Computed values

When ZrVC2 (space group R-3m) (-3.6% uniaxial deformation along [11-20]) is calculated with DFT-PBE, the lattice constant c is 15.48 Å, the density is 6.433 g/cm³, the mean distance to the nearest neighbour is 2.153 Å, the shortest distance from C to its first shell of neighbours is 2.110 Å, the longest distance from C to its first shell of neighbours is 2.307 Å and the mean transverse strain is 0.836 %.